Formula; Symmetry; System; Theory; Remark; Result
α-cristobalite-like CO2; P41212; (100) surface, 4.0 Å film; HSE06@PBE; -; E_vac − E_CBM 2.5 eV
ordered Sb2S0.5SeTe1.5; -; neutral Se vacancy (3-fold site) in a sheet, 20-atom cell, chemical potentials of the pure elements; PBE+D3(BJ); doubtful: it includes the strain energy of another functional's geometry; formation enthalpy 1.5 eV